Calculated properties

With PBEsol, we obtain for MgCd₃O₄ in P4̄3m a lowest optical phonon at the zone centre (negative if imaginary) of 78.75 cm⁻¹, a mean lattice thermal conductivity at 300 K of 10.20 W/(m K) and a mean lattice thermal conductivity at 300 K with a single isotope of each element of 10.58 W/(m K).
Calculations on Al₆P₅As in P4̄m2 (ε_[001] = -1.6%, uniaxial) with GFN1-xTB (tight binding) yield an energy relative to the unstrained cell of 1.087 meV/atom and a uniaxial stress, positive in tension of -0.987 GPa.